{"compound": "orthorhombic O2 Sb2 Sr5", "space_group": "Ima2", "system": "N_O", "method": "r2SCAN+rVV10, against HSE06's band edges", "depth ΔE of the deepest defect level from the closer of Ec and Ev [eV]": 0.48, "acceptor level above the VBM [eV]": 0.48, "classical barrier for nonradiative carrier capture [eV]": 0.72, "acceptor-related emission peak energy [eV]": 1.09}
{"compound": "hexagonal Hf2 Ir1 Mn3", "space_group": "P6₃/mmc", "method": "r²SCAN", "remark": "the magnetic order is undecided", "net magnetization [μ_B/atom]": 0.00}
{"compound": "monoclinic Ag2 Cd1 Ge1 Se2 Te2", "space_group": "C2", "method": "r2SCAN+rVV10", "volume [Å3/atom]": 28.6}
{"compound": "monoclinic Ga3 Zn1 Zr2", "space_group": "Cm", "method": "r²SCAN", "shear modulus of elasticity [GPa]": 75, "elastic modulus (E) [GPa]": 185}
{"compound": "monoclinic In2 Na2 O6 Pb1 (131) surface", "space_group": "C2/m", "method": "r²SCAN", "surface energy [J/m^2]": 0.73}
{"compound": "tetragonal WOF₄ (tungsten(VI) oxytetrafluoride)", "space_group": "I4", "method": "r2SCAN+rVV10", "shear modulus of elasticity [GPa]": 18, "elastic modulus (E) [GPa]": 43}
{"compound": "Fe2Co13", "space_group": "C2/m", "system": "(10-1) surface", "method": "r²SCAN", "surface energy [J/m^2]": 2.71}
{"compound": "Ti5Co6Cu", "space_group": "P-3m1", "method": "r²SCAN", "ρ_calc [g/cc]": 7.10, "energy relative to the most stable decomposition products [meV atom⁻¹]": 24, "E_coh [eV atom⁻¹]": 4.96, "N(EF) [per eV per atom]": 0.48}
{"compound": "AgGe15Te8Se8", "space_group": "P1", "method": "r²SCAN", "K0 [GPa]": 28}
{"compound": "Ag4TeSe5", "space_group": "P-1", "method": "r2SCAN+rVV10", "ρ_calc [g/cc]": 6.74, "energy relative to the most stable decomposition products [meV atom⁻¹]": 63, "E_coh [eV atom⁻¹]": 2.90}
{"compound": "tetragonal Al4 Sb2 Sn1 Te1", "space_group": "I4̄2m", "method": "HSE06+D3", "formation energy per atom [eV atom⁻¹]": -0.14}
{"compound": "tetragonal As4 Re1 Ta4", "space_group": "I4/m", "method": "r²SCAN", "volume [Å3/atom]": 18.0}
{"compound": "TeSe2", "space_group": "C2", "method": "r2SCAN+rVV10", "net magnetization [μ_B/atom]": 0.00}
{"compound": "NiPt2Zn", "space_group": "P4/mmm", "method": "r²SCAN", "volume [Å3/atom]": 13.6}
{"compound": "tetragonal Al1 Nd1 O4 Sr1", "space_group": "I4mm", "method": "r2SCAN+rVV10", "conduction-band effective mass [m0]": 0.55}
{"compound": "AuCu3-type YIn3", "space_group": "Pm-3m", "method": "PBEsol", "K0 [GPa]": 63}
{"compound": "rhombohedral Ag1 O24 P6 Ti4 Tl1", "space_group": "R3̄", "method": "DD-r2SCANH with spin-orbit coupling", "theoretical VBM–CBM gap [eV]": 5.02}
{"compound": "monoclinic S5 Ta1 (011) surface", "space_group": "P2₁/m", "method": "r2SCAN+D4", "remark": "perhaps lowered by a distortion", "surface energy [J/m^2]": 0.17}
{"compound": "tetragonal Cr1 W8", "space_group": "I4/mmm", "system": "tantalum dissolved at low concentration", "method": "r²SCAN", "Ta solution enthalpy [eV]": -0.85, "enthalpy of solution of Ta at saturation [eV]": -0.40, "volume change per Ta solute atom [Å3]": 5.8}
{"compound": "Sc2ZrCo", "space_group": "Pnma", "system": "(010) surface, no spin", "method": "PBEsol", "surface energy [J/m^2]": 1.47}
{"compound": "rhombohedral Bi1 Sb3 Te6", "space_group": "R3m", "method": "r2SCAN+rVV10", "ρ_calc [g/cc]": 6.62, "energy relative to the most stable decomposition products [meV atom⁻¹]": -4, "E_coh [eV atom⁻¹]": 2.74}
{"compound": "hexagonal Bi3 Cd1 Zr5 (112̄0) surface", "space_group": "P6₃/mcm", "method": "r²SCAN", "work function Φ [eV]": 3.67}
{"compound": "orthorhombic B3 Fe1 Nb1 (131) surface", "space_group": "Cmcm", "method": "r²SCAN", "ΔE_ads of undissociated H₂O at the r²SCAN level [eV]": -0.80}
{"compound": "La8NiZn7C8", "space_group": "Cm", "method": "r²SCAN", "shear modulus of elasticity [GPa]": 13, "elastic modulus (E) [GPa]": 38}
{"compound": "rhombohedral Li8 Nb7 O24 Ta1", "space_group": "R3", "method": "TASK", "theoretical VBM–CBM gap [eV]": 4.47}
{"compound": "monoclinic Cd2 Mg2 Se3 Te1", "space_group": "C2", "system": "Li_Mg", "method": "the study of a defect (r2SCAN+rVV10, against HSE06's band edges, with one trapped carrier's self-interaction removed)", "defect formation energy for a midgap Fermi level, minimized over the allowed atomic chemical potentials [eV]": 0.34}
{"compound": "Sr2LaBiO6", "space_group": "P21/c", "method": "r²SCAN", "depth of the in-gap state of the self-trapped hole [eV]": 1.64, "hole self-trapping energy [eV]": 0.518}
{"compound": "orthorhombic O4 Pr2 Pt1", "space_group": "Cmce", "method": "derived from HSE06, and from the study of doping limits (r2SCAN, against HSE06's band edges)", "width of the Fermi-level window between the doping limits [eV]": 1.11}
{"compound": "B19 MoRh (011) surface", "space_group": "Pmma", "method": "r²SCAN", "work function Φ [eV]": 4.50}
{"compound": "β-bismuth orthotantalate", "system": "Clᵢ", "method": "r2SCAN, against HSE06's band edges", "donor ionisation energy (EC − ED) [eV]": 2.94, "acceptor level above the VBM [eV]": 1.24, "depth ΔE of the deepest defect level from the closer of Ec and Ev [eV]": 1.24}
{"compound": "cubic Co16 Sc6 Si7", "space_group": "Fm3̄m", "method": "r²SCAN", "volume [Å3/atom]": 12.7}
{"compound": "orthorhombic Au1 Cs4 (100) surface", "space_group": "Cmmm", "method": "r2SCAN+rVV10", "work function Φ [eV]": 1.99}